r²SCAN run on low-density amorphous InGaZnO4 (4.75 g/cm³), Zn atom (bonded to 3 O; to 4 O without the defect; 2.94 Å from the defect) at interstitial H (charge +1; as a hydroxyl; nearest metals Ga at 2.4 Å, In at 2.7 Å, Zn at 2.9 Å, In at 2.9 Å and Zn at 3.2 Å) (remark: such values missed their lab check; a learned potential made the glass) finished: quadrupole coupling C_Q of ⁶⁷Zn = 48.5 MHz, field-gradient asymmetry η = 0.46
r²SCAN run on amorphous In-Ga-Zn oxide (In:Ga:Zn = 1:1:2), Zn atom (bonded to 4 O; 2.41 Å from the defect) at an O vacancy (charge 0; the missing O was bonded to 2 Ga and 1 Zn; nearest metals Ga at 1.6 Å, Ga at 1.6 Å, Zn at 2.4 Å, Zn at 3.2 Å and Zn at 3.6 Å) (remark: such values missed their lab check; a learned potential made the glass) finished: quadrupole coupling C_Q of ⁶⁷Zn = 35.2 MHz, field-gradient asymmetry η = 0.13
HSE06 on r2SCAN geometries run on a-InGaZnO (In:Ga:Zn = 1:1:4), Zn atom (bonded to 5 O; to 4 O without the defect; 3.78 Å from the defect) at interstitial H (charge +1; as a hydroxyl; nearest metals Zn at 2.3 Å, Ga at 2.5 Å, Zn at 2.5 Å, In at 2.6 Å and Zn at 2.9 Å) (remark: such values missed their lab check; a learned potential made the glass; includes a lasting rearrangement of the glass) finished: quadrupole coupling C_Q of ⁶⁷Zn = 18.5 MHz
r²SCAN run on amorphous In-Zn oxide (In:Zn = 1:3), Zn atom (bonded to 3 O and 1 H; to 4 O without the defect; 1.76 Å from the defect) at interstitial H (charge -1; as H on metal; nearest metals Zn at 1.6 Å, Zn at 1.8 Å, In at 2.2 Å, Zn at 2.6 Å and Zn at 3.4 Å) (remark: such values missed their lab check; a learned potential made the glass; usually not the lowest form at this charge; includes a lasting rearrangement of the glass) finished: quadrupole coupling C_Q of ⁶⁷Zn = 25.1 MHz, field-gradient asymmetry η = 0.48
r²SCAN run on a-InGaZnO (In:Ga:Zn = 5:1:6), Zn atom (bonded to 3 O and 1 H; to 4 O without the defect; 1.65 Å from the defect) at an O vacancy holding one H (charge -1; as H on metal; the missing O was bonded to 2 In and 2 Zn; nearest metals Zn at 2.0 Å, Zn at 2.1 Å, In at 2.1 Å, In at 2.3 Å and In at 3.7 Å) (remark: such values missed their lab check; a learned potential made the glass; metals trap two of the electrons, and in HSE06 such forms are almost never as stable as charge +1; includes a lasting rearrangement of the glass) finished: quadrupole coupling C_Q of ⁶⁷Zn = 25.0 MHz, field-gradient asymmetry η = 0.85
HSE06 on r2SCAN geometries run on a-InGaZnO (In:Ga:Zn = 1:3:6), Zn atom (bonded to 4 O; 3.59 Å from the defect) at an O vacancy (charge 0; the missing O was bonded to 1 In, 2 Ga and 1 Zn; nearest metals Ga at 1.6 Å, Ga at 1.7 Å, Zn at 1.8 Å, In at 2.8 Å and Ga at 3.2 Å) (remark: such values missed their lab check; a learned potential made the glass) finished: quadrupole coupling C_Q of ⁶⁷Zn = 49.5 MHz